We ran ωB97X-D3(BJ) on gaseous TaHF4 and found that its μ is 0.06 D.